{"formula": "c-[C(C(C)(CH3))CHCC(CH2)CHCH] adsorbed on Ru(0001)", "xc": "rev-vdW-DF2", "remark": "this method missed its lab check", "formation energy relative to CH4(g) and H2(g) [eV]": 7.99}
{"formula": "SiF adsorbed on Ir(211)", "xc": "rev-vdW-DF2", "remark": "this method missed its lab check", "ΔE_f (vs. HF(g), SiH4(g), H2(g)) [eV]": -4.03}
{"formula": "low-density amorphous InGaZnO4 (mass density 5.24 g/cm³) containing an O_i defect", "case": "at a site where it rests at charge 0 as a peroxide ion, with O bonded to Ga at 1.91 Å, Ga at 1.95 Å, and O bonded to In at 2.17 Å, Fermi level at the conduction band minimum, against ½O2", "xc": "HSE06 (relaxed in HSE06)", "remark": "a learned potential made the glass; not checked against measurements, and a related check on crystals missed; one site in one model", "charged-state formation energy (q = 0) [eV]": 1.18, "charged-state formation energy (q = -2) [eV]": -0.84}
{"formula": "one added water molecule (whole or as two hydroxyls) in amorphous In-Ga oxide (In:Ga = 1:2)", "case": "at a site beside a void where it rests at charge 0 as two hydroxyls, with O bonded to Ga at 1.85 Å, Ga at 2.02 Å, and O bonded to Ga at 1.84 Å, Ga at 1.87 Å, Fermi level at the conduction band minimum, against water vapour", "xc": "DD-PBE0", "remark": "a learned potential made the glass; not checked against measurements, and a related check on crystals missed; without dispersion; one site in one model", "charged-state formation energy (q = 0) [eV]": -1.63}
{"formula": "O interstitial in amorphous In-Ga-Zn-O (In:Ga:Zn = 4:2:3)", "case": "at a site where it rests at charge 0 as a peroxide ion, with O bonded to Ga at 1.96 Å, Zn at 2.07 Å, and O bonded to Zn at 2.19 Å, In at 2.29 Å, In at 2.37 Å, Fermi level at the conduction band minimum, against ½O2", "xc": "r2SCAN", "remark": "a learned potential made the glass; not checked against measurements, and a related check on crystals missed; a single hole may be bound too weakly; one site in one model", "charged-state formation energy (q = -1) [eV]": 0.46}
{"formula": "MoO(OH)Cl2/Mo(321)", "xc": "RPBE//rev-vdW-DF2", "remark": "the same calculation in rev-vdW-DF2 missed its lab check", "reaction energy to form it from solid molybdenum and gaseous HCl, H2O and H2 [eV]": -4.79}
{"formula": "Ni(cyclo[C(CHCH3)CHCHCHCH])(EtCp) adsorbed on Ni(111)", "xc": "optB88-vdW//rev-vdW-DF2", "remark": "the same calculation in rev-vdW-DF2 missed its lab check", "energy of formation from Ni(s), CH4(g) and H2(g) [eV]": 12.04}
{"formula": "ring fragment cyclo[C(CHCH3)CCCHCH] adsorbed on the Si-terminated NiSi2(111) facet", "xc": "RPBE//rev-vdW-DF2", "remark": "the same calculation in rev-vdW-DF2 missed its lab check", "formation energy relative to CH4(g) and H2(g) [eV]": 9.67}